Within MS2, Sc<sub>2</sub>SiGe (space group Amm2) (+3.38% shear strain between [010] and [001]) is found to have an electronic density of states near the Fermi level (within about 0.2 eV) of 0.482 states/eV per atom and an avg. Fermi velocity v<sub>F</sub> of 4.675 10⁵ m/s.
Within PET-OMat-S (machine-learned potential), PtNi<sub>7</sub> (space group Fm-3m) is found to have a volume of 11.5 Å³ per atom.
NbOIBr (space group P1) was studied in r2SCAN+D3(BJ)-ATM (remark: doubtful), where its hole conductivity effective mass (directional harmonic mean) equals 3.386 m_0.
Within r2SCAN, CdCo<sub>3</sub>O<sub>4</sub> (space group R-3m) (remark: not the ground state) is found to have a maximum atom-resolved spin moment of 2.656 μ_B.
Within SCAN+rVV10, BaSrSeTe (space group R3m) is found to have a hole conductivity effective mass (directional harmonic mean) of 0.466 m_0.
Sn2Si5Ge (space group Pm) was studied in PET-OMAD-S (machine-learned potential), where its ΔH<sub>f</sub> equals 0.12 eV atom⁻¹.
Within N12, Eu2FeH6 (space group Fm-3m) is found to have a magnetic moment per atom of 1.56 μB/atom.
Within HSE06, Sc2NiIr (space group Cmmm) is found to have a calculated band gap of 0.00 eV.
Within PBEsol, Cd3Be4S6Se (space group R3m) is found to have a lowest optical-branch frequency at the BZ center (negative for an imaginary mode) of 31.69 cm-1, an average high-frequency dielectric constant of 6.010, a directionally averaged long-wavelength refractive index of 2.451 and a birefringence (n<sub>e</sub> − n<sub>o</sub>) of 0.120.
Within DD-r2SCANH, K2AgSbO4 (space group I-4) (-1% biaxial strain in the (001) plane) is found to have a calculated E<sub>g</sub>^dir of 3.852 eV.
SrMg<sub>2</sub>Ag<sub>3</sub> (space group P6/mmm) was studied in r2SCAN, where its calculated band gap equals 0.00 eV.
Within LDA, BaPtWO<sub>6</sub> (space group P312) is found to have a calculated band gap of 1.74 eV.